Computed values

With DFT-r2SCAN, we obtain for PtGa(100) surface (No. 198) a specific surface energy of 1.15 J/m^2. With vdW-DF3-opt2, we obtain for InGaSeS (P-3m1) a work function difference ΔΦ between the two faces of a free-standing layer of 0.48 eV. With DFT-HSE06, we obtain for Ta3O2 (Aem2) a ΔH_f of -1.60 eV atom⁻¹. Calculations on YAg₃Cl₆ (No. 12) with DFT-r2SCAN yield an average volume per atom of 25.4 A^3/atom. With DFT-r2SCAN, we obtain for Ta₅N₆ (No. 193) (remark: the magnetic order is undecided) a magnetic moment of 0.06 μB per atom. Calculations on KVSi₂O₆ (No. 15) with r2SCAN+U yield a density ρ of 3.52 g/cc and a decomposition energy (negative if stable) of 11 meV per atom. Calculations on CoPSe (No. 61) with DFT-PBEsol yield a ΔH_f of -0.58 eV atom⁻¹. Calculations on ScZr(101̄1) surface (No. 187) with the study of a molecule's splitting in DFT (r2SCAN, on a path from the gas that only a learned potential relaxed) (remark: on the Zr side of (10−11)) yield an activation barrier E_a for dissociative adsorption of H₂(g) calculated with the r2SCAN functional of 0 eV. Calculations on BiBO3 (P21/c) with DD-r2SCANH with spin-orbit coupling yield a minimum direct energy gap less the fundamental gap with the dielectric-dependent hybrid DD-r²SCANH of 0.09 eV. Calculations on ZnMnO₃ (No. 148) with r2SCAN+rVV10 yield a bulk modulus B of 202 GPa. With DFT-r2SCAN, we obtain for Hf₂CuSi₄ (No. 63) a magnetic moment of 0.00 μB per atom. Calculations on RuPt₃ (No. 129) with DFT-r2SCAN yield a density ρ of 19.20 g/cc, a decomposition energy (negative if stable) of 2 meV per atom, a cohesive energy of 5.85 eV atom⁻¹ and a density of states at the Fermi energy of 1.33 per eV per atom. Calculations on Sc₃MgIr₄ (No. 229) with DFT-r2SCAN yield an average volume per atom of 16.1 A^3/atom. Calculations on GeSi7O16 (P3121) with DFT-r2SCAN yield an elongation of the Wulff shape of 1, a flatness of the Wulff construction of 1.114, a fractional area of the dominant set of symmetry-equivalent faces on the Wulff polyhedron of 99 %, a Wulff-shape surface energy Σγ_hkl A_hkl/ΣA_hkl of 1.32 J/m^2, a formation energy E_f of 5 nm NPs of -2.703 eV atom⁻¹ and a Wulff crystal sphericity of 0.81. With r2SCAN+rVV10, we obtain for La₃InO₆ (No. 36) a ΔH_f of -3.26 eV atom⁻¹. Calculations on a neutral Si vacancy (V_Si) in Ag₄SiO₄ (No. 86) (Si-rich) with DFT-r2SCAN yield a formation energy E_f of 12.10 eV.